Simulation summary

Formula, Space group, System, Functional, Result
TaMoRu3Pt3, P-6m2, -, GGA-PBEsol, wavenumber of the lowest-lying optical phonon at the Brillouin zone centre (negative if imaginary) 105.9 cm⁻¹; phonon-limited basal-plane resistivity at 300 K 23.45 μΩ-cm; c-axis ρ_e-ph at 300 K 16.27 μΩ-cm; electron-phonon coupling parameter 0.325; mean free path of electrons at 300 K 8.237 nm
HfZrB4, P6/mmm, fixed HfTaB4 cell, HSE, theoretical energy band gap 0.00 eV
AgPdAl2, Fm-3m, -, r2SCAN-L, formation energy -0.38 eV atom⁻¹
W3Hg, Pm-3n, -, DFT-LDA, DOS within ~0.2 eV of E_F 0.400 states/eV per atom